DFT results

[DFT-r2SCAN] GaPb4 in I4/m: theoretical band gap = 0.0 eV
[DFT-HSE06] beta-Y2Si2O7 in C2/m: theoretical band gap = 6.6 eV
[an optimally tuned hybrid with spin-orbit coupling] Zn2SiO4 in I-42d: theoretical band gap = 6.2 eV; vs experiment: Zn2SiO4 (willemite, R-3): band gap = 5.4 eV
[DFT-HSE06] Mg2NbN3 in Cmc2_1: theoretical band gap = 3.8 eV